DFT results

Zn4ZrTi5O16 in No. 8 | r²SCANh | net moment 0.00 μB/atom
ScCd3 in No. 194 | r²SCAN+rVV10 | net moment 0.00 μB/atom